DFT results

calcium tungsten oxide (CaWO<sub>4</sub>) (space group I4<sub>1</sub>/a) was studied in r²SCAN+rVV10, where its density equals 6.24 g/cm³, its energy above competing phases equals -130 meV/atom and its cohesive energy equals 6.56 eV/atom. When it is measured, the density is 6.1 g/cm³ (scheelite, synthetic).